DFT results

When Ba2Sr2HfZr3O12 (P4mm) is calculated with PBEsol (remark: doubtful: the cell and its end members may not have kept one structure), the alloy formation enthalpy from the P4/mmm parent compounds BaSrHf2O6 and BaSrZr2O6 is 0.079 meV atom⁻¹.
When BaSrHfZrO6 (P4/nmm) is calculated with MACE-MPA-0+D3(BJ) (machine-learned potential) (remark: doubtful: the cell and its end members may not have kept one structure), the alloy formation enthalpy from the P4/mmm parent compounds BaSrHf2O6 and BaSrZr2O6 is 0.509 meV atom⁻¹.